{"compound": "Zr2VC", "space_group": "#187", "method": "SevenNet-0 (machine-learned potential)", "average volume per atom [Å³/atom]": 16.5}
{"compound": "TiAgF6", "space_group": "#2", "system": "(001) in-plane biaxial strain of +1.5%", "method": "PBEsol+SOC", "magnetic moment [μB/atom]": 0.12}
{"compound": "NiAs-type MgS", "method": "GGA-PBEsol", "maximum zone-centre phonon frequency ω_max of the modelled cell [cm-1]": 410.4}
{"compound": "InGa2As3", "space_group": "Imm2", "method": "PET-OMat-S (machine-learned potential)", "ΔH_f [eV atom⁻¹]": -0.29}
{"compound": "Ta2Mo", "space_group": "#12", "method": "GGA-PBEsol", "remark": "doubtful: it relaxed to a cell whose proportions differ from the given one's by over 8%", "basal-plane ρλ [10⁻¹⁶ Ω m²]": 5.590, "(ρλ)_c [10⁻¹⁶ Ω m²]": 9.263}
{"compound": "Sc5Co4Ni", "space_group": "P4/mmm", "system": "+2.4% uniaxial strain along [100], other dimensions held", "method": "HSE06", "uniaxial normal stress (compression negative) [GPa]": 3.738}
{"compound": "Be3Zn5S7Se", "space_group": "#156", "method": "GGA-PBEsol", "Debye temperature from elastic constants [K]": 407.4}
{"compound": "C15 TiCo2", "space_group": "#227", "system": "(110) in-plane biaxial strain of +1%", "method": "r²SCAN", "density of states N(E) averaged over approximately E_F ± 0.2 eV [states/eV per atom]": 1.361, "elastic strain energy [meV per atom]": 3.209, "mean biaxial stress (tension positive) [GPa]": 4.148}